First-principles data

r²SCAN predicts that tetragonal Ga2 Hg1 Se4 [P-42m, tetragonal] (remark: without LO-TO splitting) has an ω_max(Γ) of 264 cm^-1.

r²SCAN predicts that tetragonal Hg1 Li2 O4 Pb1 [I-42m, tetragonal] (remark: doubtful: it relaxed to a cell whose proportions differ from the given one's by over 8%) has a hole effective mass (harmonic mean over directions) of 3.953 m0.

GGA-PBEsol gives tetragonal Ag2 Pb1 S4 Zn1 [I-4, tetragonal] a ΔH_f of -0.3 eV atom⁻¹.

GGA-PBEsol predicts that cubic Cs2 F6 Na1 Tl1 [Fm-3m, cubic] has a lowest ω_opt(Γ) (< 0 if imaginary) of 64.28 cm^-1, a mean clamped-ion dielectric constant of 2.498, a static refractive index n(0) averaged over directions of 1.580 and an optical anisotropy Δn (n_e − n_o) of 0.000.